{"formula": "Ga4 Lu1 Ni2 Sc1", "sg": "Amm2, #38", "xc": "r2SCAN meta-GGA", "ΔHf [eV per atom]": -0.69}
{"formula": "PtCoGe", "sg": "P3m1", "xc": "DFT (PBEsol)", "D(E) averaged from about 0.4 eV below to about 0.4 eV above EF [states/eV per atom]": 0.747, "degree of spin polarisation around EF [%]": -7.77, "highest spin moment of any atom [μB]": 0.247}
{"formula": "ordered Sn0.5Ge6.5C", "sg": "Cm, #8", "case": "arsenic substitutional on germanium (As(Ge)) (site 1 of 13), substitution level 1/39", "xc": "DFT (PBEsol)", "energy of substitution [eV]": 0.61}
{"formula": "Cl2 P1 Rh1", "sg": "P3m1, #156", "case": "two-dimensional (2D) nanosheet, 2 monolayers", "xc": "rVV10", "remark": "doubtful", "ionization potential [eV]": 7.24}
{"formula": "Co6 Fe1 Ga3", "sg": "P2_1/m, #11", "case": "(010)-oriented surface, 6.0-Å-thick slab", "xc": "HSE06 hybrid DFT", "remark": "doubtful: it includes the strain energy of another functional's geometry", "specific surface energy [J m⁻²]": 1.42}
{"formula": "Au7Ag2In2", "sg": "C2/m", "xc": "r2SCAN+SOC", "remark": "doubtful: it includes the strain energy of another functional's geometry", "ΔHf [eV per atom]": -0.10}
{"formula": "Y5Hf3As8", "sg": "R-3m", "case": "P substituting for As (next to 3 Hf and 3 Y), 1 in 16", "xc": "TM", "D(E) averaged from about 0.4 eV below to about 0.4 eV above EF [states/eV per atom]": 0.311}
{"formula": "Cu1 H2 K1", "sg": "I-42d, #122", "case": "zinc substitutional on copper (Zn(Cu)), substitution level 1/8", "xc": "r2SCAN+D3(BJ)", "calculated widest gap in the density of states around EF [eV]": 2.230, "calculated energy gap between occupied and unoccupied states [eV]": 0.000}
{"formula": "SnHgSe2", "sg": "R3m", "xc": "SevenNet-0+D3(BJ) (machine-learned potential)", "ΔHf [eV per atom]": -0.20}
{"formula": "O9 Te4", "sg": "R-3, #148", "case": "silver substitutional on tellurium (Ag(Te)) (6-fold site), substitution level 1/8", "xc": "SCAN+rVV10", "total spin magnetic moment of the cell [μB]": 1, "highest spin moment of any atom [μB]": 0.073}
{"formula": "Ge1 Mn4 S8", "sg": "R-3m, #166", "case": "neutral native germanium interstitial (Ge(i)), 26 atoms per supercell, pure elements as reference", "xc": "r2SCAN+rVV10", "formation energy [eV]": 0.10}
{"formula": "ordered ZnS0.25Se0.25Te0.5", "sg": "R3m, #160", "case": "neutral vacancy on the tellurium sublattice (V(Te)) (site 2 of 2), 32 atoms per supercell, pure elements as reference", "xc": "HSE06 hybrid DFT", "formation energy [eV]": 3.30}
{"formula": "I6 K1 La1 Li2", "sg": "R3, #146", "xc": "BLYP+D3(BJ)", "ΔHf [eV per atom]": -1.95}
{"formula": "Co4 Ir5", "sg": "I4/mmm, #139", "case": "(110)-oriented surface, 11.0-Å-thick slab", "xc": "DFT (PBEsol)", "remark": "not the ground state", "specific surface energy [J m⁻²]": 3.16}
{"formula": "Hf6Si2P", "sg": "P-62m", "xc": "r2SCAN+SOC", "D(E) averaged from about 0.2 eV below to about 0.2 eV above EF [states/eV per atom]": 0.254}
{"formula": "Tl3OAt", "sg": "P63/mmc", "case": "neutral H interstitial, 30-atom cell", "xc": "r2SCAN meta-GGA", "remark": "doubtful", "highest spin moment of any atom [μB]": 0.550}